4H-SiC [P6_3mc], O interstitial defect (O_i), 4H polytype, charge -2, C3v symmetry by r2SCAN meta-GGA (remark: further local modes may be missing) -> average O–Si bond length over 4 bonds to the defect O 1.786 angstrom, net spin magnetic moment 0 Bohr magnetons